According to RPBE at r2SCAN's lattice, the Va_O-Hᵢ associate in ordered Hf₀.₅Zr₀.₅O₂ (Pc) (polar orthorhombic phase, alternating Hf and Zr (001) planes, -3 charge state, 3-fold coordinated O site, C1 symmetry) has a shortest H–Zr bond length at the defect (96-site supercell, single k-point) of 1.966 Å.